First-principles data

Compound  Symmetry  Theory  Heat of formation [eV per atom]
CeBiNpN2  I4mm  DFT-r2SCAN  -1.41
Pd₃Cu₆Au  P2₁/m  DFT-r2SCAN  -0.10
Y₄GePS₂  P2/m  DFT-r2SCAN  -1.93
Nd₃NiGaSe₇  P6₃  DFT-r2SCAN  -1.59
MgVCoRu  F-43m  DFT-r2SCAN  -0.10
VWMoMn  F-43m  DFT-r2SCAN  -0.01
NaFeTiO4  Pmc21  r2SCAN+U  -2.47
Ti₃TaMo  C2/m  DFT-r2SCAN  -0.03
Na2CeTiSe4  P2/m  DFT-r2SCAN  -1.63
K5CoO2Se  P4/mmm  r2SCAN+rVV10  -1.27
Ag₄Au₄Ge  I4/mmm  DFT-r2SCAN  0.02
Y₂FeAlO₆  P2₁/c  r2SCAN+U  -3.28